First-principles data

HfZrO$_{4}$ (HZO) [Pmmn, no. 59], biaxially strained by +1.5% in the (001) plane | r²SCAN | CBM effective mass 0.95 m₀
Hf$_{2}$SnBaO$_{6}$ [P4/mmm, no. 123], under 5 GPa | LDA (remark: doubtful) | CBM effective mass 0.83 m₀
MgZnGe2O6 [R3] | HSE06@PBE | computed smallest direct gap 4.607 eV
Mg3Zn2O5 [R-3m] | MACE-MPA-0 (machine-learned potential) | elastic tensor component C$_{44}$ 65.18 GPa
Cd4SSe3 [Pmmm] | GGA-PBEsol | density 6.898 g cm⁻³ | mean nearest-neighbour distance 2.759 Å | lattice parameter along the a axis 3.933 Å | unit-cell parameter b 5.579 Å | cell length c 7.884 Å | average distance from the Cd site to its 6 nearest neighbors 2.786 Å
PdMgO$_{2}$ [R$\bar{3}$m, no. 166], at the lattice parameters of MgNiO$_{2}$ | MACE-MPA-0 (machine-learned potential) (remark: without LO-TO splitting) | highest-frequency Γ mode without LO–TO splitting 511 1/cm
Y2Ag2MgSn [P3m1] | revPBE | density of states within about 0.2 eV of the Fermi energy 0.858 states/eV per atom
TiW [P2$_{1}$/m, no. 11], at the lattice parameters of WMo | r²SCAN | density of states within about 0.2 eV of the Fermi energy 1.066 states/eV per atom | Fermi-surface average of v$_{F}$ 3.630 10⁵ m/s
Au$_{3}$Li$_{2}$Cl$_{6}$ [C2/m, no. 12] | revTPSS (remark: doubtful) | density of states within about 0.4 eV of the Fermi energy 0.370 states/eV per atom
MnBi2S4 [R-3m] | r2SCAN0 | computed band gap 2.32 eV
AgCl [P63mc] | GGA-PBEsol | m$_{h}$* (harmonic average over directions) 0.731 m₀
TaW$_{2}$ [P$\bar{3}$m1, no. 164], at the lattice parameters of W$_{2}$Mo | GGA-PBE (remark: without LO-TO splitting) | highest-frequency Γ mode without LO–TO splitting 202 1/cm